Computed values

With PET-OMat-S (machine-learned potential), we obtain for Co3PtGeSi3 [R3, no. 146] a Voigt–Reuss–Hill shear modulus of 66.92 GPa, an E_Hill of 179.7 GPa, a C11 of 281.5 GPa, a C12 of 146.7 GPa, a C13 of 136.4 GPa and a C33 of 314.4 GPa.
Calculations on Lu2NbBiO8 [C2, no. 5] with SevenNet-0 (machine-learned potential) yield a Voigt–Reuss–Hill shear modulus of 50.62 GPa, an E_Hill of 134.9 GPa, a ν (Hill average) of 0.333, a longitudinal sound speed in the polycrystalline material of 4.859 km/s, a vt (polycrystal) of 2.434 km/s and a θD from the mean sound velocity of 349.0 K.
With DFT (PBEsol), we obtain for marcasite-type FeSe2 [Pnnm] (at 8 GPa) a Voigt–Reuss–Hill shear modulus of 115.0 GPa, an E_Hill of 283.4 GPa, a ν (Hill average) of 0.232, a longitudinal sound speed in the polycrystalline material of 6.492 km/s and a vt (polycrystal) of 3.833 km/s.
Calculations on Hf3Ru2Ni [P4/mmm, no. 123] with SevenNet-l3i5 (machine-learned potential) yield a Voigt–Reuss–Hill shear modulus of 33.82 GPa, an E_Hill of 95.53 GPa, a C11 of 234.8 GPa, a C12 of 149.6 GPa, a C13 of 155.4 GPa and a C33 of 248.3 GPa.
Calculations on CsSrInBr6 [P312] with DFT (PBEsol) yield a Voigt–Reuss–Hill shear modulus of 3.39 GPa, an E_Hill of 9.20 GPa, a C11 of 19.64 GPa, a C12 of 12.90 GPa and a C13 of 8.15 GPa.
Calculations on CaMoN2 [P6_3/mmc, no. 194] with PET-MAD-S 1.6 (machine-learned potential) yield a Voigt–Reuss–Hill shear modulus of 154.4 GPa, an E_Hill of 375.4 GPa, a C11 of 422.9 GPa, a C12 of 151.6 GPa, a C13 of 87.55 GPa and a C33 of 479.8 GPa.
Calculations on PtPbSbO6 [P312, no. 149] with MACE-MPA-0 (machine-learned potential) yield a Voigt–Reuss–Hill shear modulus of 38.29 GPa, an E_Hill of 95.77 GPa, a C11 of 175.7 GPa, a C12 of 78.15 GPa, a C13 of 26.88 GPa and a C33 of 61.88 GPa.
With PET-OMat-S (machine-learned potential), we obtain for TiAgAl [P63/mmc] a Voigt–Reuss–Hill shear modulus of 54.33 GPa, an E_Hill of 139.3 GPa, a C11 of 208.0 GPa, a C12 of 77.46 GPa, a C13 of 61.99 GPa and a C33 of 153.7 GPa.